Computed values

Calculations on randomly distributed substitutional W on Ti sites in TiN [#225] (defect-to-lattice-site ratio 12.0:100, corresponding to 24% of the titanium positions) with GGA-PBEsol yield a typical distance from W to the nearest W of 2.71 Å, a typical distance from W to the nearest Ti of 2.83 Å, a typical distance from W to the nearest N of 2.10 Å, a typical distance from Ti to the nearest Ti of 2.93 Å, a typical distance from Ti to the nearest N of 2.08 Å and a typical distance from N to the nearest N of 2.90 Å.